Nb₃CoRu₂Si₃ (Amm2) | rSCAN (remark: doubtful: it includes the strain energy of another functional's geometry) | ΔE_mix vs. P6̄2m NbRuSi and P6̄2m NbCoSi 4.427 meV per atom